monoclinic Ga5TiO4 [P2_1/c]
functional: r²SCAN
calculated E_g: 0.00 eV

GeSi2Te5 [C2/m]
functional: r2SCAN+rVV10
enthalpy of formation: 0.06 eV atom⁻¹